Computed values

- Ca5GaGe2 (space group I4/mcm), Sb-for-Ge substitution (SbGe), 1/8 substitution: r²SCAN substitutional energy -0.8 eV
- Ge8NbTi3 (space group C222), W-for-Ti substitution (WTi) (site 2 of 2), 1/6 substitution: HSE06 (remark: doubtful: it includes the strain energy of another functional's geometry) substitutional energy 1.9 eV
- Mg2C3 (magnesium sesquicarbide) (space group P2_1/c), Cl-for-C substitution (ClC) (2-fold site), 1/18 substitution: r²SCAN substitutional energy 5.0 eV
- Ga8La2Ni (space group Cmmm), Zn-for-Ga substitution (ZnGa) (site 2 of 3), 1/24 substitution: LDA (remark: doubtful: it includes the strain energy of another functional's geometry) substitutional energy 0.3 eV
- HfSc4Y (space group Amm2), Ti-for-Y substitution (TiY), 1/6 substitution: PBEsol substitutional energy 0.3 eV
- Cu3Au-type Cu3Pt, Sn-for-Pt substitution (SnPt), 1/8 substitution: PBEsol substitutional energy 0.1 eV
- NiRhScY (space group F-43m), Zr-for-Sc substitution (ZrSc), 1/8 substitution: SevenNet-0 (machine-learned potential) substitutional energy 0.3 eV
- ordered MgSe0.25Te0.75 (space group R3m), Br-for-Se substitution (BrSe), 1/4 substitution: AM05 (remark: doubtful: it includes the strain energy of another functional's geometry) substitutional energy 1.4 eV